Q: What does r²SCAN give for the monoclinic TiNiCu2 (010) surface (#11) (3.8-Å-thick slab)?
A: The vacuum work function is 4.34 eV.

Task: estimate the HSE result for Cl substituting for Se in a sheet of MoSSe (1 in 12) (remark: doubtful).
Answer: vacuum work function 4.23 eV

Task: estimate the r²SCAN+D3(BJ) result for a two-dimensional crystal of O3-cobalt dioxide (4-layer slab).
Answer: vacuum work function 8.02 eV

Task: estimate the DFT-LDA result for the (010) surface of Cu2In2Sb (C2/m) (11.5 Å film).
Answer: vacuum work function 4.63 eV

Q: What does HSE give for the rhombohedral Pt3Te2 (0001) surface (#155) (10.6-Å-thick slab)?
A: The vacuum work function is 5.25 eV.

Q: What does TASK give for the cubic Mg3Gd (110) surface (#225) (7.7-Å-thick slab) (remark: not the ground state)?
A: The vacuum work function is 3.40 eV.

Q: What does r²SCAN+SOC give for the cubic ZrPtZnIn (110) surface (#216) (4.6-Å-thick slab)?
A: The vacuum work function is 4.43 eV.

Q: What does GGA-PBEsol give for a slab model of the (110) surface of ZrTaC (thickness: approx. 9 Å, indexing: ordered cell, substitution: B for outermost C)?
A: The vacuum work function is 3.38 eV.

Task: estimate the HSE result for the orthorhombic AuSn (001) surface (#62) (8.3-Å-thick slab).
Answer: vacuum work function 4.41 eV

Q: What does HISS give for a slab model of the (100) surface of TaWAu (about 8 Å thick, with silver in place of the outermost gold)?
A: The vacuum work function is 4.05 eV.

Task: estimate the r²SCAN result for the tetragonal Ag2CuSbTe4 (100) surface (#121) (12.4-Å-thick slab).
Answer: vacuum work function 5.00 eV

Task: estimate the HSE12 result for the tetragonal RhGa4 (001) surface (#114) (6.5-Å-thick slab).
Answer: vacuum work function 4.50 eV